Calculated properties

Task: estimate the DFT (r2SCAN) result for ilmenite-type KSbO3 (calculated at 300 K).
Answer: κ_L 6.4 W/(m·K), κ_lat without phonon-isotope scattering 6.4 W/(m·K), lattice thermal conductivity at a grain size of 100 nm 4.1 W/(m·K), lattice thermal diffusivity α_L 3.1 mm²/s, constant-volume heat capacity 2.08 MJ/(m³ K) and heat-capacity-weighted mean anharmonic linewidth relative to frequency (%) 1.6

Task: estimate the DFT (r2SCAN) result for hcp Re (P63/mmc) (at 600 K) (remark: metallic, and in good metals electrons carry most of the heat; by r2SCAN, their part is 49 W/(m K) at 300 K; the lattice part leaves out scattering by electrons, so may be too high).
Answer: κ_L 24 W/(m·K), κ_lat without phonon-isotope scattering 24 W/(m·K), lattice thermal conductivity at a grain size of 100 nm 17 W/(m·K), lattice thermal diffusivity α_L 8.5 mm²/s, constant-volume heat capacity 2.79 MJ/(m³ K) and heat-capacity-weighted mean anharmonic linewidth relative to frequency (%) 0.66